{"compound": "B2 LiBr", "method": "r2SCAN", "remark": "doubtful: it includes the strain energy of another functional's geometry", "energy relative to wurtzite [meV/atom]": 295.1}